First-principles data

[r2SCAN] CsLaAl4Si4 (P-3m1): net magnetic moment μ = 0.0 μ_B/atom
[PBE] Tl2NiMnO6 (Fm-3m): net magnetic moment μ = 0.4 μ_B/atom
[r2SCAN] Cs2RbRhF6 (Fm-3m): net magnetic moment μ = 0.0 μ_B/atom
[r2SCAN+U] Fe3V3O10 (P-1): net magnetic moment μ = 0.7 μ_B/atom